Calculated properties

Cs2LiCl3 (Cmcm, No. 63) by r2SCAN+rVV10 -> crystallographic density Dx 3.42 g/cm³, E_hull (compound itself excluded from the hull) 9 meV per atom, cohesive energy (E_coh) 3.45 eV/atom